Simulation summary

Task: estimate the DFT (r2SCAN) result for an O atom (neighbours In at 2.06 Å (which has 6 O), In at 2.11 Å (6 O), In at 2.13 Å (6 O); 3.42 Å from the defect) at an O vacancy with one H 2.3 Å away (charge -1; as H on metal; the missing O was bonded to 3 In; the metals nearest to the vacant site are In at 1.3 Å, In at 2.0 Å, In at 2.5 Å, In at 3.7 Å and In at 3.8 Å) in amorphous In-Ga oxide (In:Ga = 3:1) (remark: such values missed their lab check; a learned potential made the glass; the structure isn't a minimum in HSE06; it may ionize in a larger cell; metals trap two of the electrons, and in HSE06 such forms are almost never as stable as charge +1).
Answer: ¹⁷O C_Q -3.32 MHz and quadrupolar asymmetry parameter ηQ 0.44

Task: estimate the transition-state theory with Eckart tunneling on PW6B95-D3(BJ)//ωB97X-D3(BJ) result for the vapor-phase conversion of ReF6 and CH3 into ReF5 and CH3F by an abstraction mechanism (remark: not checked against measurements; strong spin-orbit coupling is left out).
Answer: log10 of the high-pressure-limit rate constant (cm³ molecule⁻¹ s⁻¹) at 100 °C -10.3, log10 of the high-pressure-limit rate constant (cm³ molecule⁻¹ s⁻¹) at 200 °C -10.7, log10 of the high-pressure-limit rate constant (cm³ molecule⁻¹ s⁻¹) at 300 °C -10.8 and log10 of the high-pressure-limit rate constant (cm³ molecule⁻¹ s⁻¹) at 400 °C -10.9

Q: What does hybrid DFT (HSE06) give for Al on Si's site next to B on Si's site in Si2N2O (space group Cmc21) (charge -1, spin 1/2, about C1 symmetry, nucleus: Si with 1 O at 1.62 Å and 3 N at 1.70 to 1.77 Å, 1.77 Å from the atom with the most spin)?
A: The spin density integrated over the atom's Voronoi cell is 0.004 electrons, the l = 0 projected spin population in the atom's PAW sphere is -0.004 electrons, the p-orbital spin population in the atom's PAW sphere is -0.008 electrons and the d contribution to the site's PAW-sphere spin magnetisation is 0.006 electrons.

Q: What does DFT (r2SCAN) give for a Ga atom (bonded to 5 O; 3.13 Å from the defect) at interstitial H (charge -1; as H on metal; nearest metals In at 1.8 Å, In at 1.9 Å, In at 2.8 Å, Ga at 3.1 Å and In at 3.5 Å) in amorphous In-Ga-Zn oxide (In:Ga:Zn = 5:1:6) (remark: not checked against measurements; a learned potential made the glass; usually not the lowest form at this charge; includes a lasting rearrangement of the glass; without the cell's charged background, about 0.2 eV higher per unit of positive charge; with the core hole its sign may differ)?
A: The Ga 1s XPS binding energy shift (initial-state approximation) referenced to the mean of all Ga sites in the defect-free film is -0.42 eV and the ΔEB(Ga 1s, initial state) with respect to the same site in the defect-free cell is -0.45 eV.

Q: What does DFT (PBEsol) give for the band of the symmetric C-H stretch of CH2 bonded to Al and C (one mode per cell) at the reacting site after the step O-H* + AlEt3 → O-AlEt2* + C2H6 on hydroxylated m-HfO2(-111) (2.3 terminal OH and 2.3 μ-OH per nm²) (in-plane cell area of 1.3 nm²) (remark: not checked against measurements; the product may have lower forms)?
A: The IR intensity per cell with the field normal to the surface is 5.7 km/mol.

Q: What does DFT (r2SCAN) give for an extra P atom in amorphous Ta50Si20N30 (relaxed from the largest voids, mean over sites) (remark: a learned potential made the glass)?
A: The P Bader charge in the transition state for the lowest-barrier migration hop is -1.40 e, the QTAIM atomic volume of P at the saddle point of the hop with the smallest migration barrier is 18.8 Å³, the μ(P) at the saddle point, lowest-barrier hop is 0 Bohr magnetons and the minimum P–neighbour separation at the saddle point of the most facile hop is 2.29 angstrom.

Task: estimate the HISS result for interstitial O near the Al2SiO5/GaN(0001) interface (3.1 Å into the amorphous Al2SiO5 from interface 2, the N face, (000-1), of GaN against Al2SiO5, bonded to 1 Al + 1 O at charge +1, bonded to 1 Al + 1 Si at charge -2, Fermi level at the VBM of GaN, against O2 molecules) (remark: one site in one model; the defect moves or rebonds away from this site; not checked against measurements).
Answer: formation energy, charge state -1 3.16 eV

Q: What does HSE06//r²SCAN+rVV10 give for GaN (10-10) surface, bare before adsorption, with 8.1 × 10¹⁴ F atoms/cm² adsorbed (surface area of 0.99 nm² per cell) (remark: a rebuilt layer, which a real surface needn't reach)?
A: The ΔV_vac relative to the unmodified surface, referenced to the bulk-like potential in the slab interior is 1.96 eV.